{"formula": "InGaZnO₄ (amorphous)", "case": "In atom (bonded to 6 O at 2.08 to 2.45 Å), quenched structure 3, no defects", "xc": "HSE06 on r2SCAN geometries", "remark": "such values missed their lab check, which had only other elements; a learned potential made the glass", "¹¹⁵In quadrupolar coupling constant C_Q [MHz]": 249}
{"formula": "La-doped zinc-blende AlN (4.17% of cations replaced)", "case": "0 GPa, Al₄₆La₂N₄₈ quasirandom supercell, single configuration", "xc": "r2SCAN+rVV10", "effective coordination number of Al": 4.0, "average length of bonds to Al [Å]": 1.898, "effective coordination number of La": 4.0, "average length of bonds to La [Å]": 2.286, "effective coordination number of N": 3.9, "average length of bonds to N [Å]": 1.900}
{"formula": "AlN", "sg": "P6₃mc", "case": "ordered alloy with calcium at a site fraction x = 1/8 on the aluminum sublattice, wurtzite structure, neutral Al7CaN8 cell of symmetry Cm", "xc": "DFT-r2SCAN", "mean a-axis lattice parameter in terms of the host cell [Å]": 3.181, "mean lattice constant b (of the host's cell) [Å]": 3.17, "mean cell parameter c, normalised to the host cell [Å]": 5.100, "mean cell angle β (of the host's cell) [degrees]": 90.71, "mean cell angle γ (of the host's cell) [degrees]": 119.88, "atomic magnetic moment of calcium [μB]": 0.07}
{"formula": "the gas-phase reaction InMe2(hfac) → InMe2 + hfac", "case": "hfac: hexafluoroacetylacetonato", "xc": "a collision-limit estimate on r2SCAN-D4//PBE0-D3(BJ)", "remark": "not checked against measurements", "upper-limit estimate of log10(k_∞ / s⁻¹) at T = 200 °C": -26.3, "upper-limit estimate of log10(k_∞ / s⁻¹) at T = 300 °C": -18.1, "upper-limit estimate of log10(k_∞ / s⁻¹) at T = 400 °C": -12.4}
{"formula": "hydrogen interstitial (H_i) in a-In-Ga-Zn-O with In:Ga:Zn = 1:4:1", "xc": "DFT-r2SCAN", "remark": "a learned potential made the glass; the activation energy is too high, to judge by measurements", "spread (σ) between samples of the long-range migration energy barrier from the most stable site, charge +1 [eV]": 0.14}
{"formula": "H₂S adsorbed on Si-CH₃-terminated a-SiO₂ (4.1 Si-CH₃ nm⁻²)", "case": "coverage 0.69 × 10¹⁴ cm⁻², molecular state", "xc": "RPBE-D3//r2SCAN+rVV10", "remark": "not checked against measurements; one small patch, and a learned potential made the glass", "E_ads (negative for stable adsorption) [eV]": -0.40}
{"formula": "the gas-phase reaction Zn(C2H5)(hfac) → Zn(C2H5) + hfac", "case": "hfac: hexafluoroacetylacetonate", "xc": "a collision-limit estimate on ωB97M(2)//PBE0-D3(BJ) with Lindemann falloff", "remark": "not checked against measurements", "lg(k_upper / s⁻¹) at 300 °C, 100 Pa of N₂": -19.4}
{"formula": "TiN (100) surface, bare before adsorption, with 5.6 × 10¹⁴ H atoms/cm² adsorbed", "case": "reaction 1/2 H2(g) → H(surface), 0.71 nm² slab cell", "xc": "r2SCAN+rVV10", "remark": "not checked against measurements; a rebuilt layer, which a real surface needn't reach", "average reaction energy from zero to this coverage [eV]": 0.12, "mean energy of reaction for raising the coverage from 2.8 per nm² to this value [eV]": 0.08}